Simulation summary

According to PBE, HfWZr2Si4 (space group Pm) has an E_f of -0.62 eV per atom.
At the PBEsol level, tetragonal BiNbO6Pb2 (space group P4/mmm, no. 123) shows an E_f of -1.53 eV per atom.
At the RPBE level, TaW2Mo3C6 (space group P3m1) (remark: doubtful: it includes the strain energy of another functional's geometry) shows an E_f of -0.19 eV per atom.
According to MACE-MPA-0+D3(BJ) (machine-learned potential), trigonal ordered AlTe0.25Se0.5S0.25 (space group P31m, no. 157) has an E_f of -0.62 eV per atom.
At the revPBE level, orthorhombic InLuV (space group Fmm2, no. 42) (remark: doubtful: it includes the strain energy of another functional's geometry) shows an E_f of 0.02 eV per atom.
According to r²SCAN, hexagonal NbSeTe (space group P63mc, no. 186) (remark: doubtful: it includes the strain energy of another functional's geometry) has an E_f of -0.73 eV per atom.
According to SevenNet-0 (machine-learned potential), orthorhombic ordered InP0.375As0.625 (space group Amm2, no. 38) (Amm2 chemical order, 42% hetero-pairs) has an E_f of -0.22 eV per atom.
At the LDA level, hexagonal lithium selenogallate (space group P-6m2, no. 187) (remark: doubtful: it includes the strain energy of another functional's geometry) shows an E_f of -0.36 eV per atom.
According to SCAN, tetragonal tungstic oxide (space group P-421m, no. 113) (remark: doubtful: it includes the strain energy of another functional's geometry) has an E_f of -2.28 eV per atom. Experiment gives WO3 (P21/c) a formation enthalpy of -201.45 kcal/mol, or -2.1839 eV/atom (298 K, yellow form).
At the LDA level, orthorhombic NaO6YZr2 (space group Amm2, no. 38) (remark: doubtful: it includes the strain energy of another functional's geometry) shows an E_f of -3.51 eV per atom.
According to MACE-MPA-0 (machine-learned potential), CaF2-type cobalt disilicide has an E_f of -0.49 eV per atom. Experiment gives CoSi2 (Fm-3m) a formation enthalpy of -24.6 kcal/mol, or -0.356 eV/atom (298 K).
According to PBE, MnCoO2 (space group I41/amd) has an E_f of -0.86 eV per atom.
At the PBE+U level, tetragonal EuPr2Se4 (space group I-42d, no. 122) shows an E_f of -2.22 eV per atom.
According to PBE+D3(BJ), rock-salt barium selenide has an E_f of -2.12 eV per atom. As measured, it has a formation enthalpy of -364 kJ/mol, or -1.89 eV/atom (cubic).
At the PBE+U level, monoclinic Co3Li2Na4O6 (space group C2/c, no. 15) shows an E_f of -1.53 eV per atom.
At the PET-OMat-S (machine-learned potential) level, trigonal PtTe4V (space group P-3m1, no. 164) shows an E_f of -0.34 eV per atom.
At the r²SCAN level, NiAs-type titanium monotelluride (remark: doubtful: it includes the strain energy of another functional's geometry) shows an E_f of -0.68 eV per atom.
At the PBE level, monoclinic Al3N4Y (space group Pm, no. 6) shows an E_f of -1.32 eV per atom.
At the MS2 level, monoclinic B4InSb5 (space group Cm, no. 8) (remark: doubtful: it includes the strain energy of another functional's geometry) shows an E_f of 0.39 eV per atom.
According to LDA, orthorhombic ordered Zr0.5Ti0.5NBr (space group Pmm2, no. 25) has an E_f of -2.12 eV per atom.
At the SevenNet-l3i5+D3(BJ) (machine-learned potential) level, tetragonal ordered Hf0.5Zr0.5O2 (space group P-4m2, no. 115) shows an E_f of -3.48 eV per atom.
At the PBE level, monoclinic Ag3Cl4Li (space group C2/m, no. 12) shows an E_f of -0.78 eV per atom.
According to PBEsol, orthorhombic ordered ZnS0.4Se0.4Te0.2 (space group Imm2, no. 44) has an E_f of -0.65 eV per atom.
At the LDA level, PbTiCSn (space group Pmm2) shows an E_f of 0.41 eV per atom.